Simulation summary

Q: What does TASK give for interstitial H atom in the vicinity of the a-HfO$_{2}$/a-In$_{3}$GaZn$_{2}$O$_{8}$ interface (d = 0.6 Å from interface 1 into a-HfO$_{2}$, bonding: 1 O (q = +1), 2 Hf + 1 Zn (q = -1)) (remark: one site in one model; a metastable level in HSE06; the same calculation in HSE06 missed its lab check)?
A: The (0/-1) charge transition level above the VBM of amorphous In$_{3}$GaZn$_{2}$O$_{8}$ is 0.33 eV.